First-principles data

crystal; space group; case; method; calculated band-gap energy [eV]
KMoBr6; R-3m, #166; keeping the RbMoBr6 lattice; HSEsol; 0.96